HSE06 on r2SCAN geometries gives an In atom (neighbours O at 2.06, 2.08 and 2.08 Å; nearest metal In at 3.27 Å; 2.82 Å from the defect) with the most spin in its sphere at an O vacancy holding one H (charge 0; as H on metal; the missing O was bonded to 1 Ga and 2 Zn; nearest metals Ga at 1.9 Å, Zn at 2.0 Å, Zn at 2.3 Å, In at 2.8 Å and Zn at 3.5 Å) in amorphous In-Ga-Zn oxide (In:Ga:Zn = 1:1:4) (remark: not checked against measurements; a learned potential made the glass; it may ionize in a larger cell; this method's Ga and In couplings were 30 to 70% too small in two measured radicals; the isotropic part lacks core polarization; this form is never the stable one in HSE06) a ¹¹⁵In isotropic hyperfine coupling constant of 4961 MHz, a ¹¹⁵In hyperfine interaction along the principal axis of weakest coupling of 4863 MHz, an A_mid(¹¹⁵In) (hyperfine principal value of intermediate magnitude) of 4868 MHz and a strongest principal hyperfine coupling to the indium-115 nucleus of 5152 MHz.
HSE06 on r2SCAN geometries gives a Ga atom (bonded to 4 O; 3.57 Å from the defect) at an O vacancy holding one H (charge +1; as H on metal; the missing O was bonded to 2 In and 1 Zn; nearest metals In at 2.0 Å, Zn at 2.1 Å, In at 2.1 Å, Zn at 2.9 Å and Ga at 3.6 Å) in amorphous indium gallium zinc oxide with an atomic ratio of In:Ga:Zn = 2:1:2 (remark: such values missed their lab check; a learned potential made the glass) a NQCC C_Q for Ga-71 of -19.1 MHz.
r2SCAN+rVV10 predicts that the band of the bend of OH bonded to Si (mixed with the Si-O stretch of OH bonded to Si; motion of the slab's own bonds; one mode per cell) at the reacting site before the step O-H* + Hf(NEtMe)4 → O-Hf(NEtMe)3* + HNEtMe on (101)-oriented alpha-cristobalite SiO₂ with 4.9 Q3 Si-OH surface sites per nm² (1.6 nm² cell) (remark: such values missed their lab check in r2SCAN+rVV10) has a vibrational frequency in the harmonic approximation of 983 cm^-1.
HSE06 on r2SCAN geometries predicts that AlP:Mg (F-43m, [Mg] = 1.5×10²¹ cm⁻³, 6.25% of the Al sublattice) (periodic array of neutral dopants, at the undoped r2SCAN lattice, no spin-orbit coupling) (remark: not checked against measurements) has an rms hole–defect scattering matrix element of the dopant multiplied by supercell volume Ω, for q = 0.81 Å⁻¹ at 0.16 eV from the valence band maximum of 73 eV Å³.